We ran DFT (r2SCAN) on ZrIn$_2$Al (#123) and found that its plasma frequency ω$_p$ is 5.68 eV, its root-mean-square Fermi velocity is 7.34 ×10⁵ m/s, its figure of merit ρ$_{0λ}$ is 12.6 ×10⁻¹⁶ Ω m², its lowest Drude plasma frequency is 5.23 eV, its maximum Drude plasma frequency is 5.89 eV and its resistivity × MFP along the best axis is 12.6 ×10⁻¹⁶ Ω m². We ran DFT (r2SCAN) on YIr$_2$Ga$_5$ (#71) and found that its nearest-neighbour bond length d(Ir–Ga) is 2.41 Å and its nearest-neighbour bond length d(Y–Ir) is 3.15 Å. We ran DFT (r2SCAN) on Fe5Ni3 (Fmmm) (remark: elastically unstable) and found that its ρ$_{calc}$ is 8.29 g cm⁻³. We ran r2SCAN+rVV10 on BiScS$_2$ (#15) and found that its mean Bader basin volume V$_{Bader}$ of Bi is 33.0 Å3, its mean Bader basin volume V$_{Bader}$ of Sc is 9.8 Å3 and its mean Bader basin volume V$_{Bader}$ of S is 27.4 Å3. We ran DFT (r2SCAN) on NbGe$_2$ (#139) and found that its average net Bader charge per Nb atom is 0.96 e and its average net Bader charge per Ge atom is -0.48 e. We ran DFT (r2SCAN) on RuAsO$_4$ (#109) and found that its max. atomic-sphere spin moment m$_s$ is 0.53 μB, its average spin splitting in the highest 1 eV of occupied states is 0.128 eV, its mean spin splitting ⟨ΔE$_s$⟩ of the empty bands (lowest 1 eV) is 0.017 eV and its relative energy of the lowest-lying non-altermagnetic spin structure (lowest altermagnet taken as zero) is 2.8 meV per magnetic atom. We ran DFT (r2SCAN) on Y$_8$Co$_5$ (#14) and found that its Y 4d orbital occupancy per atom is 2.1, its E$_F$-referenced center of mass of the occupied Y 4d partial DOS is -1.55 eV, its Co 3d orbital occupancy per atom is 7.9 and its E$_F$-referenced center of mass of the occupied Co 3d partial DOS is -2.08 eV. When Y3Mg4 (P63/m) is calculated with DFT (r2SCAN), the magnetic moment per atom is 0.04 Bohr magnetons per atom. We ran r2SCAN+rVV10 on KCdUTe$_3$ (#11) and found that its magnetic moment per atom is 0.50 Bohr magnetons per atom. We ran DFT (r2SCAN) on Nb$_3$MoCo$_2$ (#42) and found that its spectral width of the hyperbolic regime is 0.00 eV and its ⟨ε$_2$^inter⟩ (800–2500 nm) is 62. When C$_{24}$H$_{30}$Ho$_2$O$_{18}$P$_6$ (#2) is calculated with r2SCAN+rVV10, the C$_{24}$ is -1.2 GPa, the C$_{25}$ is 3.0 GPa, the C$_{26}$ is 3.3 GPa, the C$_{34}$ is -12.9 GPa, the C$_{35}$ is -6.9 GPa and the C$_{36}$ is -0.8 GPa. When Mn$_5$SiB$_2$ (#140) is calculated with DFT (r2SCAN), the mean Bader basin volume V$_{Bader}$ of Mn is 10.1 Å3, the mean Bader basin volume V$_{Bader}$ of Si is 13.8 Å3 and the mean Bader basin volume V$_{Bader}$ of B is 8.5 Å3.